- clean (0001) surface of cobalt, surface Co atom (bonded to 9 Co, and to 2 C and Mo of the adsorbate; 0.1 Å above the adsorbate-free surface's top heavy atom) beside reacted Mo(CO)6 (split into C5MoO5 (on Co) and CO (on Co)), adsorbed at an areal density of 1.19/nm²: r2SCAN+rVV10 (remark: other products may be lower) shortest bond length Co-Co 2.44 Å, longest bond length Co-Co 2.61 Å, shortest bond length Co-C (to the adsorbate) 2.04 Å, longest bond length Co-C (to the adsorbate) 2.11 Å, bond length Co-Mo (to the adsorbate) 2.60 Å